- orthorhombic Te (Cmmm, No. 65): PET-MAD-S 1.6 (machine-learned potential) ΔE (vs. P3221 phase) 54.99 meV/atom
- beta-quartz SiO₂: PBEsol ΔE (vs. P3221 phase) 5.44 meV/atom
- rutile GeO₂: PBE (remark: doubtful) ΔE (vs. P3221 phase) 2.25 meV/atom
- hexagonal SnO₂ (P6₂22, No. 180): MACE-MPA-0 (machine-learned potential) ΔE (vs. P3221 phase) 47.24 meV/atom
- HgTe (P63/mmc): PET-OMat-S (machine-learned potential) ΔE (vs. P3221 phase) 91.27 meV/atom
- S (C2/m): r²SCAN (remark: doubtful: it includes the strain energy of another functional's geometry) ΔE (vs. P3221 phase) 572.1 meV/atom
- monoclinic AlPO₄ (P2₁, No. 4): PBE+D3(BJ) (remark: doubtful: it includes the strain energy of another functional's geometry) ΔE (vs. P3221 phase) 23.34 meV/atom